Formula	System	Theory	Remark	Initial-state ΔBE(O 1s) vs. the O mean in the defect-free film [eV]	O 1s binding energy shift without final-state effects, relative to the same atom in the absence of the defect [eV]
non-crystalline InGaZnO₄	O atom (bonded to 3 Ga and 1 Zn; 3.90 Å from the defect) at interstitial H (charge -1; as H on metal; nearest metals Zn at 1.7 Å, In at 2.1 Å, Zn at 2.9 Å, Ga at 3.0 Å and In at 3.2 Å)	DFT-r2SCAN	not checked against measurements; a learned potential made the glass; usually not the lowest form at this charge; includes a lasting rearrangement of the glass; without the cell's charged background, about 0.2 eV higher per unit of positive charge; with the core hole its sign may differ	0.17	-0.18